At the r²SCAN level, amorphous Ta$_{63}$Zr$_{37}$ (remark: a learned potential made the glass; some cells are partly ordered; this method failed its lab check) shows a total thermal conductivity κ$_{tot}$ at 600 K of 11.2 W/(m·K). At the r²SCAN level, amorphous W60Zr26Ta14 (remark: a learned potential made the glass; this method failed its lab check) shows a total thermal conductivity κ$_{tot}$ at 600 K of 10.5 W/(m·K).